Task: estimate the r2SCAN on HSE06 geometries result for the (Sn_Si + F_i) complex in α-quartz silica (P3_221) (charge 0, spin 1/2, about C1 symmetry, nucleus: F with 1 Sn at 2.02 Å and 1 O at 2.06 Å, part of the defect, 2.06 Å from the atom with the most spin) (remark: HSE06, which gave the structure, may spread the hole too far; in a test radical the isotropic part was over 25% off the all-electron value).
Answer: a_iso(¹⁹F) 346 MHz and ¹⁹F dipolar hyperfine coupling T (A∥ = A_iso + 2T) 527 MHz

Q: What does r2SCAN on HSE06 geometries give for the (C_i + F_i) complex in Si (silicon) (charge 0, spin 1/2, about Cs symmetry, nucleus: F with 1 Si at 1.66 Å, part of the defect, 2.7 Å from the atom with the most spin) (remark: sensitive to the k-mesh; rough, as it's sensitive to the k-mesh; in a test radical the isotropic part was over 25% off the all-electron value)?
A: The a_iso(¹⁹F) is -6.56 MHz and the ¹⁹F dipolar hyperfine coupling T (A∥ = A_iso + 2T) is 1.64 MHz.

Task: estimate the HSE result for the (F_i + H_i) complex in monoclinic hafnium oxide (charge -1, spin 1/2, about C1 symmetry, nucleus: F with 3 Hf at 2.10 to 2.49 Å and 2 O at 2.25 Å, part of the defect, 3.45 Å from the atom with the most spin) (remark: this charge is never the stable one; in a test radical the isotropic part was over 25% off the all-electron value).
Answer: a_iso(¹⁹F) 3.97 MHz and ¹⁹F dipolar hyperfine coupling T (A∥ = A_iso + 2T) 2.51 MHz

Q: What does PBEsol on HSE06 geometries give for the (F_C + v_C) complex in 4H-silicon carbide (P6_3mc) (4H polytype, charge +2, spin 1/2, on the quasi-cubic site of C and the quasi-cubic site of C, about C1 symmetry, nucleus: F with 2 Si at 1.88 to 1.90 Å, part of the defect, 3.73 Å from the atom with the most spin) (remark: rough, as it's sensitive to the k-mesh; in a test radical the isotropic part was over 25% off the all-electron value)?
A: The a_iso(¹⁹F) is -25.8 MHz and the ¹⁹F dipolar hyperfine coupling T (A∥ = A_iso + 2T) is 1.87 MHz.